S<sub>8</sub>Ta<sub>2</sub>VW (space group Imm2, no. 44), neutral S vacancy (site 2 of 4), 24-atom supercell, referenced to the pure elements by DFT (LDA) (remark: doubtful: it includes the strain energy of another functional's geometry) → formation energy 3.58 eV
AsIn<sub>3</sub>Sb<sub>2</sub> (space group Cm, no. 8), neutral As antisite on the Sb site (next to 5 In and 1 Sb), 24-atom supercell, referenced to the pure elements by vdW-DF2 (remark: doubtful: it includes the strain energy of another functional's geometry) → formation energy -0.56 eV
Ba<sub>2</sub>Cu<sub>5</sub>LaS<sub>6</sub> (space group C2/m, no. 12), neutral Cu vacancy (next to 1 Cu and 4 S), 42-atom supercell, referenced to the pure elements by vdW-DF-cx (remark: doubtful: it includes the strain energy of another functional's geometry) → formation energy 0.24 eV
Hf<sub>2</sub>LaNaO<sub>6</sub> (space group Imm2, no. 44), neutral La antisite on the Hf site, 30-atom supercell, referenced to the pure elements by SevenNet-0 (machine-learned potential) → formation energy 3.85 eV
Ga8P3As5 (space group R3m), neutral As vacancy (site 1 of 5), 48-atom cell, from the pure elements by MACE-MPA-0 (machine-learned potential) → formation energy 2.57 eV
Mg<sub>3</sub>SnZn<sub>2</sub> (space group P4/mmm, no. 123), neutral Zn vacancy, 54-atom supercell, referenced to the pure elements by DFT-PBEsol → formation energy 0.30 eV
Al<sub>4</sub>As<sub>7</sub>Ga<sub>3</sub> (space group Imm2, no. 44), neutral As antisite on the Al site (site 1 of 2), 28-atom supercell, referenced to the pure elements by DFT (LDA) (remark: doubtful: it includes the strain energy of another functional's geometry) → formation energy 2.24 eV
AsCuMg (space group Pnma, no. 62), neutral Mg vacancy (8-fold site), 48-atom supercell, referenced to the pure elements by DFT-r2SCAN (remark: doubtful) → formation energy 1.04 eV
Ni<sub>4</sub>Sb<sub>3</sub>SnSr<sub>2</sub> (space group P-4m2, no. 115), neutral Sn antisite on the Ni site (site 1 of 3), 30-atom supercell, referenced to the pure elements by DFT-r2SCAN → formation energy 1.43 eV
Ba<sub>3</sub>O<sub>9</sub>PbTi<sub>2</sub> (space group P-3m1, no. 164), neutral Ba vacancy (site 2 of 2), 30-atom supercell, referenced to the pure elements by r²SCAN+rVV10 → formation energy 10.17 eV
AlIrMo<sub>5</sub>Ru (space group Pmm2, no. 25), neutral Mo antisite on the Ru site, 32-atom supercell, referenced to the pure elements by DFT-r2SCAN → formation energy 0.00 eV
KH2CoPO5 (space group Pmn21), neutral P-on-Co antisite, 40-atom cell, from the pure elements by r²SCAN+rVV10 (remark: doubtful: it includes the strain energy of another functional's geometry) → formation energy 2.28 eV
As<sub>7</sub>Ga<sub>6</sub>In (space group R3m, no. 160), neutral Ga vacancy (site 4 of 6), 42-atom supercell, referenced to the pure elements by DFT (LDA) (remark: doubtful: it includes the strain energy of another functional's geometry) → formation energy 3.42 eV
I<sub>6</sub>KNa<sub>2</sub>Sc (space group R3, no. 146), neutral Na vacancy (site 1 of 2), 30-atom supercell, referenced to the pure elements by r²SCAN+D3(BJ) (remark: doubtful: it includes the strain energy of another functional's geometry) → formation energy 3.83 eV
PdPtRhSn (space group Pmmm, no. 47), neutral Pt antisite on the Sn site, 32-atom supercell, referenced to the pure elements by DFT-HSE06 (remark: doubtful: it includes the strain energy of another functional's geometry) → formation energy 2.74 eV
La<sub>2</sub>O<sub>2</sub>Sn<sub>3</sub>Y<sub>4</sub> (space group I4/mmm, no. 139), neutral Y antisite on the Sn site (8-fold site), 33-atom supercell, referenced to the pure elements by MACE-MPA-0 (machine-learned potential) → formation energy 5.45 eV
BeHg<sub>6</sub>Te<sub>7</sub> (space group R3, no. 146), neutral Be self-interstitial, 28-atom supercell, referenced to the pure elements by DFT-r2SCAN (remark: doubtful: it includes the strain energy of another functional's geometry) → formation energy 1.29 eV
IrCo6Ni (space group P-6m2), neutral Ir-on-Co antisite (site 2 of 2), 24-atom cell, from the pure elements by DFT-PBEsol → formation energy 0.16 eV
C<sub>2</sub>Ge<sub>7</sub>Si<sub>5</sub> (space group R3m, no. 160), neutral Ge vacancy (site 7 of 7), 42-atom supercell, referenced to the pure elements by DFT-r2SCAN → formation energy 2.75 eV
Ti2MnPt2PdAl2 (space group P-4m2), neutral Al vacancy, 32-atom cell, from the pure elements by DFT-PBEsol → formation energy 2.76 eV
C<sub>6</sub>Nb<sub>3</sub>Si<sub>2</sub>W (space group P3m1, no. 156), neutral C vacancy (site 1 of 6), 36-atom supercell, referenced to the pure elements by rev-vdW-DF2 (remark: doubtful: it includes the strain energy of another functional's geometry) → formation energy 1.17 eV
InPtRh<sub>2</sub> (space group P4/mmm, no. 123), neutral Pt vacancy, 32-atom supercell, referenced to the pure elements by DFT-PBEsol → formation energy 1.93 eV
Cs2PdH2 (space group Pnnm), neutral Pd vacancy, 30-atom cell, from the pure elements by DFT-HSE06 (remark: doubtful: it includes the strain energy of another functional's geometry) → formation energy 1.39 eV
CuPbAsS3 (space group Pmn21), neutral As vacancy (site 2 of 2), 24-atom cell, from the pure elements by DFT (LDA) (remark: doubtful: it includes the strain energy of another functional's geometry) → formation energy 2.62 eV
CdSe<sub>4</sub>Zn<sub>3</sub> (space group Pmm2, no. 25), neutral Zn antisite on the Cd site, 32-atom supercell, referenced to the pure elements by r²SCAN+rVV10 → formation energy -0.21 eV
Ga<sub>3</sub>Ge<sub>2</sub>O<sub>14</sub>Sr<sub>3</sub>Ta (space group P321, no. 150), neutral O vacancy (next to 1 Ga and 1 Ge), 46-atom supercell, referenced to the pure elements by DFT-HSE06 (remark: doubtful: it includes the strain energy of another functional's geometry) → formation energy 3.92 eV
B<sub>2</sub>Co<sub>5</sub>Ti<sub>3</sub> (space group P4/mbm, no. 127), neutral Ti vacancy (8-fold site), 40-atom supercell, referenced to the pure elements by optPBE-vdW (remark: doubtful: it includes the strain energy of another functional's geometry) → formation energy 2.57 eV
FeNi<sub>5</sub>Pt<sub>6</sub> (space group Cmmm, no. 65), neutral Pt vacancy (next to 2 Fe, 6 Ni and 4 Pt), 36-atom supercell, referenced to the pure elements by DFT-r2SCAN → formation energy 1.75 eV
As<sub>3</sub>GaIn<sub>3</sub>Sb (space group P1, no. 1), neutral In antisite on the Sb site, 32-atom supercell, referenced to the pure elements by DFT-r2SCAN → formation energy 1.45 eV
IrNaS<sub>2</sub> (space group R-3m, no. 166), neutral Na antisite on the Ir site, 28-atom supercell, referenced to the pure elements by LAK (remark: doubtful: it includes the strain energy of another functional's geometry) → formation energy -0.05 eV
CsO<sub>3</sub>RbSn<sub>2</sub> (space group R-3m, no. 166), neutral Sn vacancy, 28-atom supercell, referenced to the pure elements by BEEF-vdW (remark: doubtful: it includes the strain energy of another functional's geometry) → formation energy 4.17 eV
CdK<sub>2</sub>O<sub>4</sub>Pb (space group P2/m, no. 10), neutral K vacancy (site 1 of 2), 32-atom supercell, referenced to the pure elements by DFT-HSE06 (remark: doubtful: it includes the strain energy of another functional's geometry) → formation energy 3.72 eV